First-principles data

Crystal, Case, Method, Remark, Impurity segregation energy with respect to the substitutional position in bulk Mo (negative = attractive) [eV]
gallium at the Σ9 (114)[1-10] symmetric tilt grain boundary in bcc molybdenum, "Mo substitutional site, 1.5 Å off the boundary plane, 1 solute/0.84 nm²", r²SCAN, this method missed its lab check, -0.35